DFT results

Within r²SCAN+rVV10, wurtzite GaN, 180° domain wall, (21-30) wall plane (an IDB* with a kink every 2½ cells, whose step moves those kinks) (remark: not checked against measurements) is found to have a domain wall energy density of 389.9 mJ/m², a DW migration barrier (whole wall, one step) of 209.3 mJ/m², a critical electric field for barrier-free rigid-wall translation at 0 K of 26 MV/cm and a polarisation difference between the two domains separated by the wall of 268.4 μC/cm2. wurtzite Al0.574Mg0.213Hf0.213N, 180° domain wall, (10-10) wall plane (the zigzag inversion boundary IDB*, one random arrangement of 216 sites) was studied in HSE06 on r²SCAN+rVV10 geometries (remark: not checked against measurements), where its domain wall energy density equals 177 mJ/m² and its mean barrier for uniform one-step translation of the domain wall without kinks or nuclei equals 237 mJ/m². wurtzite ZnSe, 180° domain wall, (11-20) wall plane (the armchair inversion boundary, at +3% biaxial strain across the polar axis) was studied in GGA-PBEsol (remark: not checked against measurements), where its domain wall energy density equals 119.4 mJ/m², its DW migration barrier (whole wall, one step) equals 110.1 mJ/m² and its polarisation difference between the two domains separated by the wall equals 110.0 μC/cm2. the 180° domain wall on (100) in polar orthorhombic (Pca21) HfO2 (with the tetragonal pattern reversed and the polar layers in register, at +2% biaxial strain across the polar axis) was studied in LDA on r²SCAN+rVV10 geometries (remark: not checked against measurements), where its domain wall energy density equals 316.9 mJ/m² and its barrier for the whole domain wall to move one step, with oxygen crossing the cation plane equals 22.0 mJ/m². Within HSE06 on r²SCAN+rVV10 geometries, the 180° domain wall on (11-20) in wurtzite ZnS (the armchair inversion boundary) (remark: not checked against measurements) is found to have a domain wall energy density of 161.2 mJ/m² and a DW migration barrier (whole wall, one step) of 127.8 mJ/m². Within r²SCAN+rVV10, a 180° domain wall on the (010) plane of Pca2_1 Hf0.5Zr0.5O2 (with the tetragonal pattern reversed and the polar layers in register, which is locally Pbca, cations ordered in planes that alternate along c, at -2% biaxial strain across the polar axis) (remark: not checked against measurements) is found to have a domain wall energy density of -69.7 mJ/m², a domain-wall migration barrier for a one-step shift of the whole wall, with O staying in its cation tetrahedron of 460.0 mJ/m², a lattice depinning field of a rigid domain wall at 0 K for the path keeping oxygen in its cation tetrahedron of 26 MV/cm, a polarization change across the domain wall, O staying in its cation tetrahedron of 120.7 μC/cm2 and an expansion across the domain wall of -4 pm. the 180° domain wall on (010) in polar orthorhombic (Pca21) Hf0.958Si0.042O2 (with the tetragonal pattern kept and the polar layers in register, one random arrangement of 216 sites) was studied in LDA on r²SCAN+rVV10 geometries (remark: not checked against measurements; the walls aren't all flat), where its domain wall energy density equals 180 mJ/m² and its mean barrier for the wall to move one step, held flat (with oxygen staying in its cation tetrahedron) equals 117 mJ/m². a 180° domain wall on the (010) plane of Pca2_1 Zr0.821Ce0.179O2 (with the tetragonal pattern reversed and the polar layers in register, which is locally Pbca, one random arrangement of 168 sites) was studied in LDA on r²SCAN+rVV10 geometries (remark: not checked against measurements), where its domain wall energy density equals -19 mJ/m² and its mean barrier for the wall to move one step, held flat (with oxygen crossing the cation plane) equals 296 mJ/m². Within r²SCAN+rVV10, wurtzite Al0.954B0.046N, 180° domain wall, (21-30) wall plane (an IDB* with a kink every 2½ cells, whose step moves those kinks, one random arrangement of 216 sites) (remark: not checked against measurements) is found to have a domain wall energy density of 260 mJ/m². Within HSE06 on r²SCAN+rVV10 geometries, the 180° domain wall on (31-40) in wurtzite SiC (an IDB* with a kink every 3½ cells, whose step moves those kinks, at -2% biaxial strain across the polar axis) (remark: not checked against measurements) is found to have a domain wall energy density of 589.7 mJ/m² and a DW migration barrier (whole wall, one step) of 317.9 mJ/m². the 180° domain wall on (31-40) in wurtzite LiI (an IDB* with a kink every 3½ cells, whose step moves those kinks) was studied in r2SCAN meta-GGA (remark: not checked against measurements), where its domain wall energy density equals 25.8 mJ/m², its DW migration barrier (whole wall, one step) equals 14.1 mJ/m² and its polarisation difference between the two domains separated by the wall equals 43.9 μC/cm2. Within r²SCAN+rVV10, wurtzite BeO, 180° domain wall, (11-20) wall plane (the armchair inversion boundary, at -4% biaxial strain across the polar axis) (remark: not checked against measurements) is found to have a domain wall energy density of 314.6 mJ/m², a DW migration barrier (whole wall, one step) of 388.4 mJ/m², a critical electric field for barrier-free rigid-wall translation at 0 K of 40 MV/cm and a polarisation difference between the two domains separated by the wall of 275.4 μC/cm2. a 180° domain wall on the (010) plane of Pca2_1 ZrO2 (with the tetragonal pattern reversed and the polar layers shifted by half a cell, at -3% biaxial strain across the polar axis) was studied in GGA-PBEsol (remark: not checked against measurements), where its domain wall energy density equals 215.5 mJ/m², its domain-wall migration barrier for a one-step shift of the whole wall, with O staying in its cation tetrahedron equals 187.8 mJ/m² and its polarization change across the domain wall, O staying in its cation tetrahedron equals 128.9 μC/cm2. wurtzite Al0.917B0.083N, 180° domain wall, (10-10) wall plane (the zigzag inversion boundary IDB*, one random arrangement of 216 sites) was studied in r²SCAN on r²SCAN+rVV10 geometries (remark: not checked against measurements), where its domain wall energy density equals 231 mJ/m² and its mean barrier for uniform one-step translation of the domain wall without kinks or nuclei equals 511 mJ/m². wurtzite AlN, 180° domain wall, (11-20) wall plane (the armchair inversion boundary, at -1% biaxial strain across the polar axis) was studied in LDA on r²SCAN+rVV10 geometries (remark: not checked against measurements), where its domain wall energy density equals 327 mJ/m² and its DW migration barrier (whole wall, one step) equals 327.6 mJ/m². Within r²SCAN on r²SCAN+rVV10 geometries, wurtzite Al0.741Mg0.130Ti0.130N, 180° domain wall, (10-10) wall plane (the zigzag inversion boundary IDB*, one random arrangement of 216 sites) (remark: not checked against measurements) is found to have a domain wall energy density of 182 mJ/m² and a mean barrier for uniform one-step translation of the domain wall without kinks or nuclei of 368 mJ/m².